According to r2SCAN, GdAmV2O8 (space group I-4m2) has an electric field gradient V_zz at Gd of 4.38 ×10²¹ V/m², an electric field gradient asymmetry η at the gadolinium nucleus of 0.03, a magnitude of the Gd quadrupole coupling constant of 135 MHz and a maximum gadolinium nuclear quadrupole resonance (NQR) frequency of 67.3 MHz. According to r2SCAN+rVV10, La2TeS (space group R-3m) has an electric field gradient V_zz at La of 1.16 ×10²¹ V/m², an electric field gradient asymmetry η at the lanthanum nucleus of 0.00, a magnitude of the La quadrupole coupling constant of 5.80 MHz, a maximum lanthanum nuclear quadrupole resonance (NQR) frequency of 1.24 MHz, an electric field gradient V_zz at Te of 2.50 ×10²¹ V/m² and an electric field gradient asymmetry η at the tellurium nucleus of 0.00. At the r2SCAN+rVV10 level, KAgBaCl4 (space group P2_1/m, No. 11) shows an electric field gradient V_zz at K of 0.84 ×10²¹ V/m², an electric field gradient asymmetry η at the potassium nucleus of 0.38, a magnitude of the K quadrupole coupling constant of 1.23 MHz, a maximum potassium nuclear quadrupole resonance (NQR) frequency of 0.627 MHz, an electric field gradient V_zz at Ag of -5.96 ×10²¹ V/m² and an electric field gradient asymmetry η at the silver nucleus of 0.35. At the r2SCAN level, In10SnS14 (space group Pm, No. 6) shows an electric field gradient V_zz at Sn of -6.04 ×10²¹ V/m² and an electric field gradient asymmetry η at the tin nucleus of 0.53. According to r2SCAN+U, TlMnMoF6 (space group P-31c) has an electric field gradient V_zz at Mo of 2.37 ×10²¹ V/m², an electric field gradient asymmetry η at the molybdenum nucleus of 0.00, a magnitude of the Mo quadrupole coupling constant of 1.26 MHz, a maximum molybdenum nuclear quadrupole resonance (NQR) frequency of 0.379 MHz, an electric field gradient V_zz at F of 6.32 ×10²¹ V/m² and an electric field gradient asymmetry η at the fluorine nucleus of 0.88. According to r2SCAN, Sr2Pt3Zn (space group P6_3/mmc, No. 194) has an electric field gradient V_zz at Sr of -0.47 ×10²¹ V/m², an electric field gradient asymmetry η at the strontium nucleus of 0.00, a magnitude of the Sr quadrupole coupling constant of 3.43 MHz, a maximum strontium nuclear quadrupole resonance (NQR) frequency of 0.572 MHz, an electric field gradient V_zz at Zn of -7.32 ×10²¹ V/m² and an electric field gradient asymmetry η at the zinc nucleus of 0.00. At the r2SCAN level, MgIrCu (space group Imma, No. 74) shows an electric field gradient V_zz at Mg of -1.02 ×10²¹ V/m², an electric field gradient asymmetry η at the magnesium nucleus of 0.82, a magnitude of the Mg quadrupole coupling constant of 4.89 MHz, a maximum magnesium nuclear quadrupole resonance (NQR) frequency of 1.33 MHz, an electric field gradient V_zz at Cu of -6.44 ×10²¹ V/m² and an electric field gradient asymmetry η at the copper nucleus of 0.21. According to r2SCAN, CaPd6Ga4 (space group P-6m2) has an electric field gradient V_zz at Ca of -1.39 ×10²¹ V/m², an electric field gradient asymmetry η at the calcium nucleus of 0.00, a magnitude of the Ca quadrupole coupling constant of 1.38 MHz and a maximum calcium nuclear quadrupole resonance (NQR) frequency of 0.295 MHz. At the r2SCAN level, Ba3Bi2TeO9 (space group P-3c1, No. 165) shows an electric field gradient V_zz at Bi of -16.3 ×10²¹ V/m², an electric field gradient asymmetry η at the bismuth nucleus of 0.00, a magnitude of the Bi quadrupole coupling constant of 167 MHz, a maximum bismuth nuclear quadrupole resonance (NQR) frequency of 27.8 MHz, an electric field gradient V_zz at Te of -0.24 ×10²¹ V/m² and an electric field gradient asymmetry η at the tellurium nucleus of 0.00. According to r2SCAN, CaPdAs2 (space group Cmcm, No. 63) has an electric field gradient V_zz at Ca of 1.83 ×10²¹ V/m², an electric field gradient asymmetry η at the calcium nucleus of 0.79, a magnitude of the Ca quadrupole coupling constant of 1.81 MHz, a maximum calcium nuclear quadrupole resonance (NQR) frequency of 0.361 MHz, an electric field gradient V_zz at As of 15.9 ×10²¹ V/m² and an electric field gradient asymmetry η at the arsenic nucleus of 0.41. According to r2SCAN+rVV10, C9H18CoN3OS2 (space group P-1, No. 2) has an electric field gradient V_zz at Co of -6.45 ×10²¹ V/m², an electric field gradient asymmetry η at the cobalt nucleus of 0.41, a magnitude of the Co quadrupole coupling constant of 65.5 MHz, a maximum cobalt nuclear quadrupole resonance (NQR) frequency of 13.8 MHz, an electric field gradient V_zz at O of -12.8 ×10²¹ V/m² and an electric field gradient asymmetry η at the oxygen nucleus of 0.29. According to r2SCAN, La4Y3ScS8 (space group R-3m, No. 166) has an electric field gradient V_zz at Y of 0.75 ×10²¹ V/m², an electric field gradient asymmetry η at the yttrium nucleus of 0.38, an electric field gradient V_zz at Sc of -0.06 ×10²¹ V/m², an electric field gradient asymmetry η at the scandium nucleus of 0.00, a magnitude of the Sc quadrupole coupling constant of 0.333 MHz and a maximum scandium nuclear quadrupole resonance (NQR) frequency of 0.071 MHz.